Computed values

Calculations on a free-standing 2D crystal of ordered Hf0.75Ti0.25S2 (in-plane εxx = εyy = +1%) with PBEsol yield an energy relative to the unstrained structure of 2.185 meV/atom and an avg. in-plane σ2D (tension > 0) of 0.945 N/m.
Calculations on SiGe7 (space group P-43m) (-1.6% biaxial strain in the (111) plane) with GFN1-xTB (tight binding) yield an energy relative to the unstrained structure of 5.623 meV/atom and a mean in-plane stress σ∥ (positive = tensile) of -2.377 GPa.
Calculations on trigonal CdHgSTe (space group P3m1) (-1% (0001) biaxial strain) with Stillinger-Weber (force field) yield an energy relative to the unstrained structure of 1.638 meV/atom and a mean in-plane stress σ∥ (positive = tensile) of -0.899 GPa.
Calculations on MoSi2-type OsAl2 (under biaxial strain of +1.6% in the (001) plane, other dimensions fixed) with r2SCAN yield an energy relative to the unstrained structure of 10.38 meV/atom and a mean in-plane stress σ∥ (positive = tensile) of 7.240 GPa.
Calculations on rhombohedral tin monocarbide (space group R3m) (-0.75% (0001) biaxial strain) with r2SCAN (remark: doubtful: it includes the strain energy of another functional's geometry) yield an energy relative to the unstrained structure of -1.920 meV/atom.
With CHGNet 0.3.0 (machine-learned potential), we obtain for cubic perovskite barium zirconium oxide (+1.5% (001) biaxial strain) an energy relative to the unstrained structure of 6.686 meV/atom and a mean in-plane stress σ∥ (positive = tensile) of 4.408 GPa.
With PBE, we obtain for Rb2NaBiCl6 (space group P4/mmm) (+2% biaxial strain in the (001) plane, other dimensions held) an energy relative to the unstrained structure of 4.196 meV/atom and a mean in-plane stress σ∥ (positive = tensile) of 1.050 GPa.
With rigid-ion Morse (force field), we obtain for orthorhombic Ba2TiSnO6 (space group Pmm2) (-0.5% (010) biaxial strain) (remark: doubtful) an energy relative to the unstrained structure of 0.544 meV/atom and a mean in-plane stress σ∥ (positive = tensile) of -1.303 GPa.
With PET-MAD-S 1.6 (machine-learned potential), we obtain for rhombohedral ordered AlP0.5As0.5 (space group R3m) (+1% (0001) biaxial strain) an energy relative to the unstrained structure of 2.297 meV/atom and a mean in-plane stress σ∥ (positive = tensile) of 1.640 GPa.
Calculations on CSi3 (space group P3m1) (+2.4% biaxial strain in the (0001) plane) with PBE (remark: doubtful) yield an energy relative to the unstrained structure of 11.76 meV/atom.
Calculations on a sheet of SnO (+1.2% biaxial strain in its plane) with MACE-MPA-0 (machine-learned potential) yield an energy relative to the unstrained structure of 1.691 meV/atom and an avg. in-plane σ2D (tension > 0) of 0.601 N/m.
Calculations on In2GaSb3 (space group P3m1) (+1% biaxial strain in the (0001) plane) with MACE-MPA-0 (machine-learned potential) yield an energy relative to the unstrained structure of 1.844 meV/atom and a mean in-plane stress σ∥ (positive = tensile) of 0.861 GPa.
With LDA, we obtain for zincblende gallium(III) antimonide (+3% strain along the [111] axis, no transverse cell relaxation) an energy relative to the unstrained structure of 7.679 meV/atom and a σ (uniaxial, tension positive) of 3.098 GPa.
With bond-order (force field), we obtain for zincblende gallium monoarsenide (space group F-43m) (under uniaxial strain of -1% in the [111] direction) an energy relative to the unstrained structure of 0.844 meV/atom and a σ (uniaxial, tension positive) of -1.186 GPa.
Calculations on tetragonal Sr2GaNbO6 (space group P4/mmm) (sheared by +2.4% between the [100] and [001] axes) with PBEsol yield an energy relative to the unstrained structure of 2.026 meV/atom and a τ of 2.179 GPa.
With PET-OMat-S (machine-learned potential), we obtain for a free-standing 2D crystal of MnBiSbTe4 (in-plane εxx = εyy = +2.4%) an energy relative to the unstrained structure of 7.826 meV/atom and an avg. in-plane σ2D (tension > 0) of 2.152 N/m.